Computed values

DFT-LDA gives MnVO4 (Cmcm) a longest distance from Mn to its first shell of neighbours of 1.906 Å.
GGA-PBEsol gives Ca3Mn2O7 (Cmcm) (-1.2% biaxial strain in the (001) plane) a longest distance from Mn to its first shell of neighbours of 1.891 Å and a strain normal to the (001) plane of 0.884 %.
GGA-PBEsol gives monoclinic Mg₂MnSe₃ (C2/m, #12) (ε_biax = +1% in the (100) plane) a longest distance from Mn to its first shell of neighbours of 2.728 Å and a strain normal to the (100) plane of -0.658 %.
GGA-PBE gives orthorhombic Rb₂MnSe₂ (Ibam, #72) a longest distance from Mn to its first shell of neighbours of 2.576 Å.
GGA-PBEsol gives orthorhombic NbMnIrNi (Pmm2, #25) (uniaxial [100] strain of -1%) a longest distance from Mn to its first shell of neighbours of 2.740 Å and a mean transverse strain of 0.213 %.
GGA-PBE gives orthorhombic MnFeNi₂ (Pmmm, #47) (ε_biax = +2% in the (100) plane) a longest distance from Mn to its first shell of neighbours of 2.681 Å and a strain normal to the (100) plane of -1.355 %.
GGA-PBE predicts that MnFe2Co2 (Fmmm) (-1% biaxial strain in the (001) plane) has a longest distance from Mn to its first shell of neighbours of 2.449 Å and a strain normal to the (001) plane of 0.706 %.
GGA-PBEsol predicts that CrMnPGe (Cm) (-3% uniaxial strain along [100]) (remark: doubtful) has a longest distance from Mn to its first shell of neighbours of 2.483 Å and a mean transverse strain of 0.740 %.
GGA-PBEsol predicts that orthorhombic MnFeNi (Imm2, #44) (ε_biax = -2.4% in the (001) plane) (remark: doubtful) has a longest distance from Mn to its first shell of neighbours of 2.551 Å and a strain normal to the (001) plane of 1.731 %.
GGA-PBE predicts that Na2MnCl4 (Pbam) has a longest distance from Mn to its first shell of neighbours of 2.602 Å.
GGA-PBEsol predicts that orthorhombic Ba₂MnVO₆ (Pmm2, #25) has a longest distance from Mn to its first shell of neighbours of 2.020 Å.
GGA-PBEsol gives orthorhombic MnPd₂ (Pnma, #62) (ε_biax = +1% in the (001) plane) a longest distance from Mn to its first shell of neighbours of 2.875 Å and a strain normal to the (001) plane of -0.716 %.